Calculated properties

[PBEsol ΔSCF on r2SCAN+rVV10 geometries] bare W(110), surface W atom (bonded to 10 W, and to O of the adsorbate; 0.1 Å above the adsorbate-free surface's top heavy atom) beside intact adsorbed AlMe2(OiPr), coverage 0.88 per nm² (remark: its lab check passed, but had no case like this; at best metastable, as a reacted form is lower): W 4f7/2 binding energy (referenced to the Fermi level, calibrated to one measured line) = 31.52 eV, E_B(W 4f7/2) − E_B(substrate W 4f7/2) = 0.13 eV